Simulation summary

Crystal	Space group	Functional	Remark	E_mix (ref. PbSe and ZnSe, both Fm-3m) [meV atom⁻¹]
ZnPb3Se4	Pm-3m	DFT-PBEsol	doubtful: the cell and its end members may not have kept one structure	107.0